First-principles data

α-cristobalite SiO2(101) slab bearing 4.9 single silanols (≡Si-OH) per square nanometer of surface, band of the bend of CH bonded to two C and Hf (mixed with the C-C stretch of CH bonded to two C and Hf; the highest in wavenumber of 6 such; 4 modes per cell) at the reacting site after the step O-H* + HfCp2Me2 → O-Hf(C5H5)2Me* + CH4, slab model with a cell area of 1.6 nm² by r2SCAN+rVV10 (remark: the product may have lower forms) -> contrib. of named motion to band 55 %
Si(100)-(2×1) with coadsorbed NH2 and H (one pair per dimer, all NH2 along one edge of the dimer row), band of the rock of CH3 bonded to N (mixed with the rock of CH3 bonded to C; rock of CH2 bonded to C and N; the higher in wavenumber of 2 such; 3 modes per cell) at the reacting site after the step N-H* + Hf(NEtMe)4 → N-Hf(NEtMe)3* + HNEtMe, slab model with a cell area of 1.2 nm² by r2SCAN+rVV10 (remark: the product may have lower forms) -> contrib. of named motion to band 32 %
clean Ir(111), band of the umbrella of CH3 bonded to N (mixed with the antisymmetric deformation of CH3 bonded to N; 3 modes per cell) at the reacting site before the step NMe2* + H* → HNMe2 (earlier: HNMe2 dissociates at a bond to H), slab model with a cell area of 1.0 nm² by r2SCAN+rVV10 -> contrib. of named motion to band 67 %
β-Si3N4(0001) surface terminated with 6.0 NH2 and 6.0 NH per nm², band of the bend of NH bonded to Hf and Si (mixed with the symmetric N-C stretch of CH3 bonded to N; one mode per cell) at the reacting site after the step N-H* + Hf(NMe2)4 → N-Hf(NMe2)3* + HNMe2, slab model with a cell area of 1.5 nm² by r2SCAN+rVV10 (remark: the product may have lower forms) -> contrib. of named motion to band 48 %
clean Mo(110), band of the rock of CH3 bonded to Si (mixed with the rock of CH3 bonded to Mo and Si; the lower in wavenumber of 2 such; one mode per cell) at the reacting site after the step SiHMe3 → SiMe3* + H*, slab model with a cell area of 1.1 nm² by r2SCAN+rVV10 (remark: the product may have lower forms) -> contrib. of named motion to band 63 %